{"compound": "NaPrTiO4(001) slab", "space_group": "P4/nmm, tetragonal", "system": "Na termination above O, from the bulk band edges", "method": "r2SCAN meta-GGA", "remark": "4f levels left out", "electron affinity [eV]": 2.02}
{"compound": "gamma-tellurium(IV) oxide(001) slab", "system": "O termination above Te, from the bulk band edges", "method": "HSE06 hybrid DFT", "electron affinity [eV]": 1.90}